HSE06+BSE run on SiCl4 (silicon tetrachloride) in I-43m, at 1 GPa finished: optical transition energy (median) = 9.786 eV
TASK run on chalcopyrite CuBSe2 finished: optical transition energy (median) = 6.020 eV
Hartree-Fock run on SbAlO3 in R3m finished: optical transition energy (median) = 15.89 eV
DFT-r2SCAN run on LiSeAsS in Cm, (100) in-plane biaxial strain of -0.5% finished: optical transition energy (median) = 1.309 eV
DFT-r2SCAN run on CuAu-I ordered In0.5Ga0.5As in P-4m2 finished: optical transition energy (median) = 3.816 eV, energy relative to the Cmmm phase = -635.8 meV atom⁻¹
DFT-r2SCAN run on Bi2LaAlO6 in R3 finished: optical transition energy (median) = 6.450 eV
DFT-PBEsol run on Mg2In2O5 in P6_3/mmc finished: optical transition energy (median) = 7.478 eV
DFT-PBEsol run on LaAlTa2O8 in P2 finished: optical transition energy (median) = 8.040 eV
mBJ run on Mg3CrO6 in R3 finished: optical transition energy (median) = 3.243 eV
evGW@r2SCAN run on Cs3SF in Pm-3m (remark: doubtful: the result may have an error that comes from the set-up or the analysis) finished: optical transition energy (median) = 9.411 eV
DFT-r2SCAN run on Ba3Ga3Si2SbO14 in P321 finished: optical transition energy (median) = 11.16 eV
DFT-HSE06 run on MgHg2S3 in Cm, Cm ordered phase finished: optical transition energy (median) = 6.292 eV, energy relative to the ordered Cc structure = 2.017 meV atom⁻¹